We ran r2SCAN+rVV10//rev-vdW-DF2 on the reaction SiCl2SiCl3* → SiCl3* + SiCl2* on Si-terminated tetragonal MoSi2(112) precovered with 3.2 CH per nm² (slab cell with a surface area of 1.24 nm²) (remark: the same calculation in rev-vdW-DF2 missed its lab check on clean surfaces' barriers; the barrier may be too high, as the path starts above the reactants' lowest state; the surface itself rearranges) and found that its activation barrier from the adsorbed reactant is 0.89 eV.
When the gas-phase dissociative electron attachment e⁻ + PH2(OiPr) → PH(OiPr)⁻ + H is calculated with ωB97M-V//ωB97X-D3(BJ) (remark: not checked against measurements), the thermochemical threshold energy at 0 K is 2.43 eV.
We ran harmonic transition-state theory on RPBE//rev-vdW-DF2 on the reaction Al(N(CH3)2)2(EtCp)* → Al(N(CH3)2)2* + (EtCp)* on Al/Co-terminated CoAl(110) and found that its log10 of the forward rate constant in s⁻¹ (200 °C) is 12.8, its log10 of the forward rate constant in s⁻¹ (300 °C) is 13.0, its log10 of the forward rate constant in s⁻¹ (400 °C) is 13.1, its log10 of the backward rate constant in s⁻¹ (300 °C, per site at unit coverages) is 5.9 and its log10 of the reaction probability per collision from the gas (300 °C) is -3.1.
We ran RPBE//rev-vdW-DF2 on SiI₃CH₃_ads → SiI₂CH₃_ads + I_ads on silicon-terminated TiSi₂(111) with the C54 structure (remark: the reactant is unbound in this method, so this means little) and found that its activation barrier from the adsorbed reactant is 0.33 eV.
We ran harmonic transition-state theory on rev-vdW-DF2 on NH₂* dissociation to NH* + H* on the IrAl(110) surface exposing both Al and Ir (remark: this method missed its lab check on barriers) and found that its log10 of the forward rate constant in s⁻¹ (200 °C) is 4.5, its log10 of the forward rate constant in s⁻¹ (300 °C) is 6.0, its log10 of the forward rate constant in s⁻¹ (400 °C) is 7.1 and its log10 of the backward rate constant in s⁻¹ (300 °C, per site at unit coverages) is 2.4.
When RuCp2 adsorbed on fluorinated bixbyite In2O3(111), with 3.4 bridging F per nm² (coverage 0.56 per nm², intact) is calculated with RPBE-D3//r2SCAN+rVV10 (remark: not checked against measurements), the adsorption energy (negative if bound) is -0.97 eV.
We ran DFT-LDA on polar orthorhombic (Pca21) ZrO2 with Ce on 6.25% of the cation sites ((111) film at +1% biaxial strain, one quasi-random Zr30Ce2O64 cell, single domain, axis 1 the long one and 3 along the polarization as counted from fluorite) (remark: not checked against measurements) and found that its elastic constant C44 is 81 GPa, its elastic constant C55 is 80 GPa and its elastic constant C66 is 116 GPa.
When an O atom (bonded to 1 In, 1 Ga and 2 Zn; 3.59 Å from the defect) at an O vacancy holding one H (charge -1; as H on metal; the missing O was bonded to 1 In and 2 Ga; nearest metals Ga at 1.4 Å, In at 1.9 Å, Ga at 2.1 Å, In at 3.4 Å and Ga at 3.5 Å) in amorphous mixed oxide of indium, gallium and zinc in the atomic proportions 1:4:1 is calculated with r2SCAN meta-GGA (remark: not checked against measurements; a learned potential made the glass; metals trap two of the electrons, and in HSE06 such forms are almost never as stable as charge +1; without the cell's charged background, about 0.2 eV higher per unit of positive charge; with the core hole its sign may differ), the initial-state O 1s binding-energy shift (relative to its element's mean in the defect-free film) is -0.01 eV and the initial-state O 1s binding-energy shift (relative to the same atom without the defect) is 0.04 eV.
We ran r2SCAN meta-GGA on an In atom (bonded to 6 O at 2.14 to 2.32 Å) in amorphous mixed oxide of indium, gallium and zinc in the atomic proportions 4:2:3 (pristine, quenched model 1) (remark: such values missed their lab check, which had only other elements; a learned potential made the glass) and found that its quadrupole coupling C_Q of ¹¹⁵In is 186 MHz and its field-gradient asymmetry η is 0.44.
We ran DD-RSH-CAM on a Ta atom occupying a Hf lattice site in ordered Hf₀.₅Zr₀.₅O₂ (P2₁) (ordered alloy) (remark: this method missed its lab check) and found that its highest stable charge is 1 e and its lowest stable charge is -3 e.
We ran r2SCAN meta-GGA on interstitial B at the metastable form of the coincidence interface of Al-terminated θ-CuAl2(001) with N-terminated WC-type TaN(0001) (1 solute per 1.08 nm², 3:15 surface unit cell match, twist angle 15°, TaN strain 0.1% and -3.7%) (remark: this method missed its lab check; an idealized interface, with no sites tried inside the TaN; the clean interface may be only metastable; a lower structure may exist; the fracture surfaces are metastable; the conductor would break within itself first) and found that its Rice-Wang change in the work of separation per solute atom (negative if embrittling) (solute on the CuAl2 fracture surface) is -0.26 eV and its change in the work of separation per area (solute on the CuAl2 fracture surface) is -0.04 J/m².
When the Mg-vacancy pair (Mg_Si–Vac_N) in β-silicon nitride (P6₃/m) (N site surrounded by 3 Si atoms averaging 1.73 Å away, m_tot(q = 0) = 1 μB, m_tot(q = -1) = 0 μB) is calculated with HISS (remark: one charge is never the lowest (negative U); from an extrapolated curve; such values missed their lab check), the relaxation energy (charge 0, from the geometry of charge -1) is 1.55 eV and the Huang Rhys factor (charge 0, from the geometry of charge -1) is 52.
We ran PBEsol on HSE06 geometries on the F-vacancy pair (F_O–Vac_O) in monoclinic hafnium oxide (charge -2, spin 1/2, on the O site with 4 Hf at a mean 2.20 Å and the O site with 3 Hf at a mean 2.08 Å, about C1 symmetry, nucleus: F with 3 Hf at 2.11 to 2.25 Å, part of the defect, 3.77 Å from the atom with the most spin) and found that its net spin on the atom (in its Voronoi cell) is 0.001 electrons.
When the reaction Al(C2H5)* + F* + Zn(C2H5)2(g) → Al(C2H5)2* + ZnF(C2H5)(g) at a top Al atom (originally bonded to 4 F and 2 O) on non-crystalline AlOF (restructured surface, 1.39 nm² supercell) is calculated with r2SCAN+rVV10 (remark: not checked against measurements; a state may be metastable; one site of one small amorphous model), the reaction energy of the ligand's uptake is 1.73 eV.
We ran RPBE//rev-vdW-DF2 on the reaction Ru(EtCp)2(g) + 14 HCOOH(g) → Ru(s) + 28 CO(g) + 23 H2(g) (remark: this method missed its lab check, putting depositions too far uphill) and found that its electronic reaction energy is 30.22 eV, its reaction free energy with each gas at 1 bar (200 °C) is 0.27 eV, its reaction free energy with each gas at 1 bar (300 °C) is -4.72 eV and its reaction free energy with each gas at 1 bar (400 °C) is -9.74 eV.
When the reaction O-H* + Hf(NMe2)4 → O-Hf(NMe2)3* + HNMe2 (Hf(NMe2)4 = tetrakis(dimethylamido)hafnium) on hydroxylated m-ZrO₂(-111) with 4.5 bridging OH/nm² (1.33 nm² supercell, gas pressure 10 Pa) is calculated with transition-state theory on rev-vdW-DF2//r2SCAN+rVV10 (remark: this method missed its lab check on sticking probabilities; includes a rearrangement of the surface), the log10 of the net rate per site in s⁻¹, ignoring competing reactions (150 °C) is 4.1, the log10 of the net rate per site in s⁻¹, ignoring competing reactions (250 °C) is 4.1, the log10 of the net rate per site in s⁻¹, ignoring competing reactions (350 °C) is 4.0 and the log10 of the net rate per site in s⁻¹, ignoring competing reactions (450 °C) is 3.9.